Computed values

tetragonal ThFe4Al8 (I4/mmm) was studied in PBEsol, where its V/N equals 15 Å3/atom.

Within PBE, trigonal Al3P2As (P3m1) (+0.75% strain applied along the [0001] axis) is found to have a V/N of 22 Å3/atom.

Within PBEsol, Mg4MnO5 (I4/mmm) is found to have a V/N of 10 Å3/atom.

Within GFN1-xTB (tight binding), orthorhombic ordered W0.5Mo0.5Se3 (Pmma) (under 2 GPa) (remark: doubtful: it relaxed to a cell whose proportions differ from the given one's by over 8%) is found to have a V/N of 30 Å3/atom.

monoclinic Fe7Co5Ni2 (P2/m) (+2% strain applied along the [001] axis) was studied in EAM (force field), where its V/N equals 11 Å3/atom.

Within PBE+D3(BJ), rhombohedral CuInI4 (R-3m) ((0001) biaxial strain, ε = +1.5%) is found to have a V/N of 32 Å3/atom.

orthorhombic ordered W0.75Mo0.25SSe (Pmm2) ((010) biaxial strain, ε = +2%) was studied in GFN1-xTB (tight binding), where its V/N equals 19 Å3/atom.

ScInN2 (C2/m) (-2% biaxial strain in the (001) plane) was studied in PBEsol, where its V/N equals 12 Å3/atom.

tetragonal LaYAl2O6 (I-42m) (+1.6% strain applied along the [100] axis) was studied in PBEsol, where its V/N equals 11 Å3/atom.

Sc4In2GaAlN8 (Cm) (+4.5% uniaxial strain along [010]) was studied in PBEsol, where its V/N equals 11 Å3/atom.

Within PW91, monoclinic PdZnP4 (Pc) is found to have a V/N of 18 Å3/atom.

Within PBEsol, tetragonal NbP (I4_1md) is found to have a V/N of 16 Å3/atom.